DFT results

The reaction O-H* + SiMe2(nOct)(NMe2) → O-SiMe2(nOct)* + HNMe2 (SiMe2(nOct)(NMe2) = (dimethylamino)dimethyl(octyl)silane) on amorphous HfO2 with 6.7×10¹⁴ OH/cm² (2.39 nm² periodic slab model) was studied in r2SCAN+rVV10 (remark: one patch of a glass that a learned potential made), where its d(Si–O) of the new bond in the product equals 1.67 Å.
Within r2SCAN+rVV10, the reaction Ru(tmm)(CO)3 → Ru(tmm)(CO)2* + CO (Ru(tmm)(CO)3 = tricarbonyl(trimethylenemethane)ruthenium) at a full inhibitor layer of (dimethylamino)dimethyl(3,3,3-trifluoropropyl)silane (bound by SiMe2(C2H4CF3)(NMe2) + H* → SiC5H10F3* + C2H7N; 2.1 per nm²), less one molecule per cell, on amorphous SiO2 with 4.1×10¹⁴ OH/cm² (1.45 nm² periodic slab model) (remark: not checked against measurements; one patch of a glass that a learned potential made; the slab has a lower form) is found to have a ΔE_TS (vs. separated reactants) of 1.17 eV, an activation energy E_a referenced to the adsorbed state of 1.83 eV, a ΔE_TS = E_TS(with inhibitor) − E_TS(without inhibitor), best site on each surface of 0.13 eV, an E(adsorbed products) − E(separated reactants) of 0.97 eV and an E(separated products) − E(separated reactants) of 1.07 eV.
Within transition-state theory on rev-vdW-DF2//r2SCAN+rVV10, the reaction Hf(NEtMe)4 → Hf(NEtMe)3* + NEtMe* (Hf(NEtMe)4 = tetrakis(ethylmethylamido)hafnium) at a full inhibitor layer of aniline (bound by aniline → C6H6N* + ½ H2; 2.7 per nm²) on W (110), bare (at a gas pressure of 10 Pa, in a 1.48 nm² simulation cell) (remark: not checked against measurements; from a constrained structure, not a true saddle; the final products' energy is unknown; the inhibitors move aside, over an unknown barrier; with estimated vibrations) is found to have a common logarithm of the net per-site reaction rate in s⁻¹ at 150 °C, competition from other reactions ignored of -38.8, a common logarithm of the net per-site reaction rate in s⁻¹ at 250 °C, competition from other reactions ignored of -32.7 and a common logarithm of the net per-site reaction rate in s⁻¹ at 350 °C, competition from other reactions ignored of -28.6.
Within r2SCAN+rVV10, an inhibitor layer of phenylphosphonic acid (bound by PhPO3H2 → PC6H6O3* + ½ H2) on bare TiN(100) (1.78 nm² cell, 0.6 molecules per nm²) (remark: its electronic state is in doubt) is found to have an average O-Ti distance in the surface bonds of 2.10 Å, a mean Q_Bader of a molecule's largest adsorbed fragment of -0.82 e and a Δμ_z of the cell relative to the uninhibited surface, with z along the outward normal and positive meaning positive end outward of -0.03 e Å.
The reaction [C4H9S]* + MoO2Cl2 → Cl* + [C4H9S]MoO2Cl at a full inhibitor layer of butanethiol (bound by BuSH → C4H9S* + ½ H2; 5.7 per nm²), less one molecule per cell, on Ru(0001) + (2×2)-O_hcp at θ = 1/4 (at a gas pressure of 10 Pa, in a 1.76 nm² simulation cell) was studied in transition-state theory on optB88-vdW//r2SCAN+rVV10 (remark: not checked against measurements; from a constrained structure, not a true saddle; the reference layer relaxed to a lower form; the top may be a constrained point on the way into the layer; with estimated vibrations), where its common logarithm of the net per-site reaction rate in s⁻¹ at 250 °C, competition from other reactions ignored equals -7.6, its common logarithm of the net per-site reaction rate in s⁻¹ at 400 °C, competition from other reactions ignored equals -4.6 and its common logarithm of the net per-site reaction rate in s⁻¹ at 550 °C, competition from other reactions ignored equals -2.8.
Bis(hexafluoroacetylacetonato)copper adsorbed on a full inhibitor layer of butanethiol (bound by BuSH → C4H9S* + ½ H2; 6.1 per nm²) on Cu (111), bare (at a gas pressure of 10 Pa, in a 1.48 nm² simulation cell) was studied in transition-state theory on rev-vdW-DF2//r2SCAN+rVV10 (remark: not checked against measurements; with estimated vibrations), where its log10 of the equilibrium fractional coverage of the molecular (non-dissociated) precursor state at 250 °C, ignoring its reactions equals -5.5.